First-principles data

1. H-terminated Si0.5Ge0.5(100)-(2×1) with one H per dimer atom, etch step (*Si)2SiF2 + HF(g) + H2O(g) → (*Si)SiF3 + *SiH + H2O(g) (HF breaking the Si-Si back bond, with H2O as the proton's relay; once the site has reacted with 1 HF), reacting Si initially bonded to two F (1.60, 1.61 Å) and two Si (2.34, 2.35 Å), breaking the 2.35 Å bond, cell area 1.22 nm²: transition-state theory on HSE06-D3(BJ)//r²SCAN+rVV10 (remark: r2SCAN+rVV10 missed its lab check on barriers; one random arrangement of the alloy) log10 of the rate constant in s⁻¹ for passage from the adsorbed state through the TS at 25 °C -11.3, log10 of the rate constant in s⁻¹ for passage from the adsorbed state through the TS at 250 °C -1.8, log10 of the rate constant in s⁻¹ for passage from the adsorbed state through the TS at 600 °C 3.2
2. hydrogen-terminated Si(001)-2×1 surface with SB steps in the rebonded configuration, reaction PH3(g) + H* → PH2* + H2(g) (exchange with a surface group; the two bonds swap partners) at a surface Si atom that is rebonded to a step, surface supercell of 4.73 nm²: transition-state theory on ωB97M-V//r²SCAN+rVV10 (remark: not checked against measurements) common logarithm of the rate constant in s⁻¹ for the adsorbed reactant to cross the barrier at 800 °C 0.1
3. α-cristobalite SiO2(101) with 4.9 Q3 silanols (single Si-OH) per nm², reaction O-SiHCl2* + H2O + H2O → O-SiHCl(OH)* + HCl + H2O (co-reactant's ligand exchange; following O-H* + SiHCl3 → O-SiHCl2* + HCl; the grafted Si is bonded to one O of the surface), surface supercell of 1.63 nm²: transition-state theory on r²SCAN+rVV10 (remark: this method missed its lab check on barriers; a higher saddle may lie on the way; the products lie above the transition state) common logarithm of the rate constant in s⁻¹ for the adsorbed reactant to cross the barrier at 100 °C 4.6, common logarithm of the rate constant in s⁻¹ for the adsorbed reactant to cross the barrier at 200 °C 6.2, common logarithm of the rate constant in s⁻¹ for the adsorbed reactant to cross the barrier at 300 °C 7.1, common logarithm of the rate constant in s⁻¹ for the adsorbed reactant to cross the barrier at 400 °C 7.8